We ran DFT-r2SCAN on Ca2CeZrN4 (calcium cerium zirconium nitride) in P2/m and found that its electron mass (at 2° from [10−1]) is 3.8 m_e and its electron mass (across that direction) is 0.37 m_e.
When Cs2Ba2PuO6 (cesium barium plutonium oxide) in C2/m is calculated with DFT-r2SCAN, the electron mass (at 5° from a) is 16 m_e, the electron mass (at 5° from the normal to the ab plane) is 34 m_e and the electron mass (along b) is 48 m_e.